Computed values

Crystal  Case  Theory  Remark  Trapping energy of the defect at the domain wall, positive if attractive [eV]  Absolute domain-to-domain energy difference of the defect [eV]
F-for-O substitution at the (010)-plane 180° ferroelectric domain wall in o-phase (Pca2_1) Hf<sub>0.5</sub>Zr<sub>0.5</sub>O<sub>2</sub>  with the tetragonal pattern reversed and the polar layers in register, which is locally Pbca, cations ordered in planes that alternate along c, charge +1, defect at (0.25, 0.75, 0.25) of the non-polar parent's cell, 3-fold O site, one defect per 53 Å² of wall  LDA on r2SCAN+rVV10 geometries  not checked against measurements; uncorrected for its images' field, which can attract the wall  0.005  0.000
proton bound to O at the head-to-tail 90° domain wall on (101) in tetragonal PbTiO3  defect of charge +1 located at (0.5, 0.5, 0) in the paraelectric parent cell, one per 89 Å² of wall area  r2SCAN on r2SCAN+rVV10 geometries  not checked against measurements; the periodic cell distorts the wall's potential step; uncorrected for its images' field, which can attract the wall  0.135  0.030
O vacancy at the 180° domain wall on (010) in polar orthorhombic (Pca2₁) HfO<sub>2</sub>  local Pbca stacking, sign-flipped tetragonal mode, zero polar-layer offset, charge state 0, defect at x = 0.25, y = 0.25, z = 0.25 in the nonpolar parent cell, O site of coordination number 4, 53 Å² of wall per defect  HSE06 on r2SCAN+rVV10 geometries  not checked against measurements  0.007  0.001
Ti substituting for Al at the 180° domain wall on (10-10) in wurtzite AlN  zigzag inversion domain wall IDB*, defect charge +1, one defect in every 93 Å² of wall plane  r2SCAN on r2SCAN+rVV10 geometries  not checked against measurements; uncorrected for its images' field, which can attract the wall  0.061  0.000